Compound; Symmetry; Case; Method; Remark; Result
Pb7S5SeTe; Imm2; neutral Se interstitial, 28-atom cell; B3LYP; doubtful: the k-mesh, or the interpolation on it, may be too coarse; theoretical gap between filled and empty levels 0.167 eV
In3GaTe2Se2; P3m1; neutral Ga-on-Te antisite (site 2 of 4), 48-atom cell; DFT-LDA; -; theoretical gap between filled and empty levels 0.000 eV
In4Al3PAs6; R3m, rhombohedral; neutral In self-interstitial, 42-atom supercell; GGA-PBEsol; -; theoretical gap between filled and empty levels 0.000 eV
InGa5AsSb5; P3m1; neutral Sb vacancy (site 5 of 5), 36-atom cell; r²SCAN; doubtful: the moment doesn't fit the electron count, so bands are partly filled on this k-mesh; theoretical gap between filled and empty levels 0.000 eV
In7GaP3As5; P1; neutral P-on-As antisite (site 4 of 5), 32-atom cell; GGA-PBEsol; -; theoretical gap between filled and empty levels 0.000 eV
Mg2CdZnTe4; I-42m, tetragonal; Sb-for-Cd substitution, 1 out of 4; TASK; -; theoretical gap between filled and empty levels 0.000 eV
InCrS3; -; Cl-for-S substitution (next to 1 Cr and 2 In) in a sheet, 1 out of 12; HSE; -; "theoretical gap between filled and empty levels 1.515 eV; net spin moment of the cell 13 μB; largest spin moment on one atom 3.637 μB"
Pb2SnSe3; P2/m, monoclinic; S-for-Se substitution (site 3 of 4), 1 out of 12; HISS+SOC; doubtful: the cells may differ in a second way, such as a distortion that only some of them made, so their differences needn't come from the stated change; theoretical gap between filled and empty levels 0.147 eV
Na3Bi; P-3c1, trigonal; -; DFT-LDA; -; theoretical gap between filled and empty levels 0.000 eV
AgTlGeF6; P312, trigonal; O-for-F substitution, dopant: O, 16.7%; HSE12; -; "theoretical gap between filled and empty levels 2.729 eV; net spin moment of the cell 1 μB; largest spin moment on one atom 0.408 μB"
SnS2; Fd-3m; Fe substituting for Sn, 6.25% Fe; HSE; -; "theoretical gap between filled and empty levels 1.834 eV; net spin moment of the cell 2 μB; largest spin moment on one atom 2.538 μB"
KYIn2I6; R3, rhombohedral; S-for-I substitution (2-fold site), 1 out of 18; r2SCAN0; -; "theoretical gap between filled and empty levels 1.944 eV; net spin moment of the cell 1 μB; largest spin moment on one atom 0.339 μB"
InGa3Al3N7; R3m, rhombohedral; neutral Ga vacancy defect (site 2 of 3), 42-atom supercell; r2SCAN50; -; "theoretical gap between filled and empty levels 2.585 eV; net spin moment of the cell 3 μB; largest spin moment on one atom 0.675 μB"
CsRbCd2P2; P-3m1, trigonal; Sb-for-P substitution, 1 out of 8; PBEsol+D3(BJ); -; theoretical gap between filled and empty levels 0.028 eV
YGe2NbO8; I-4m2, tetragonal; Al-for-Ge substitution (site 1 of 2), 1 out of 8; HSE; -; theoretical gap between filled and empty levels 0.000 eV
CuSiO3; Pmma, orthorhombic; Bi-for-Si substitution, 1 out of 6; HSE; not the ground state; "theoretical gap between filled and empty levels 1.479 eV; net spin moment of the cell 5 μB; largest spin moment on one atom 0.779 μB"
LiGaI4; I-4, tetragonal; neutral Ga vacancy defect, 48-atom supercell; B3PW91; -; "theoretical gap between filled and empty levels 1.645 eV; net spin moment of the cell 1 μB; largest spin moment on one atom 0.359 μB"
LiAuS2; C2/m, monoclinic; P-for-S substitution, dopant: P, 12.5%; HSE12; -; theoretical gap between filled and empty levels 0.000 eV
SnGeSi4; Pm, monoclinic; B-for-Si substitution (site 4 of 8), 1 out of 16; HSE; -; theoretical gap between filled and empty levels 0.000 eV
Cs2CO3; P21/c, monoclinic; N-for-O substitution (site 1 of 3), 1 out of 12; DD-r2SCANH; -; "theoretical gap between filled and empty levels 6.101 eV; net spin moment of the cell 1 μB; largest spin moment on one atom 0.631 μB"
Ga6NP3As2; P1, triclinic; neutral As vacancy defect (site 1 of 2), 24-atom supercell; GGA-PBEsol; -; theoretical gap between filled and empty levels 0.000 eV
La6SiGe2Se3; P-1; Sb substituting for Ge, 1 in 6; HSE; -; theoretical gap between filled and empty levels 0.000 eV
beta-MoSi2; P6222, hexagonal; Ge-for-Mo substitution, 1 out of 9; MS1; -; theoretical gap between filled and empty levels 0.000 eV
Mg2C3; C2/m, monoclinic; W-for-Mg substitution, 1 out of 16; PBEsol0; doubtful: the moment doesn't fit the electron count, so bands are partly filled on this k-mesh; "theoretical gap between filled and empty levels 0.000 eV; net spin moment of the cell 1.75 μB; largest spin moment on one atom 0.860 μB"
Ca3Ag3As2Sb; P31m; Au substituting for Ag, 1 in 18; HSE; doubtful; theoretical gap between filled and empty levels 0.076 eV
Sn2Ge2SSe7; Pm, monoclinic; Ga-for-Ge substitution (next to 2 S and 4 Se), 1 out of 4; rVV10; -; theoretical gap between filled and empty levels 0.000 eV
BaCoF6; R-3m, rhombohedral; neutral F vacancy defect, 32-atom supercell; HSE; -; "theoretical gap between filled and empty levels 1.281 eV; net spin moment of the cell 19 μB; largest spin moment on one atom 3.605 μB"
Li2AgInCl6; R3, rhombohedral; Sn-for-In substitution, 1 out of 4; HSE; -; "theoretical gap between filled and empty levels 0.933 eV; net spin moment of the cell 1 μB; largest spin moment on one atom 0.299 μB"
MgB4; Pnma, orthorhombic; As-for-B substitution (6-fold site), 1 out of 32; HSE; -; theoretical gap between filled and empty levels 0.000 eV
In4GaAl3Sb8; R3m, rhombohedral; Pb-for-In substitution (site 1 of 2), 1 out of 8; HSE; -; theoretical gap between filled and empty levels 0.000 eV
In5Ga3Sb8; P1; Sn substituting for Ga (site 3 of 3), 1 in 6; HSE; -; theoretical gap between filled and empty levels 0.000 eV
stannite Cu2CdGeSe4; -; Na-for-Cd substitution, 1 out of 4; optB88-vdW; -; theoretical gap between filled and empty levels 0.000 eV